Calculated properties

monoclinic Mg₅NiRh₅P (C2/m), short dopant–dopant distance
functional: HSE06 hybrid DFT
DOS near EF (about ±0.4 eV): 0.224 states/eV per atom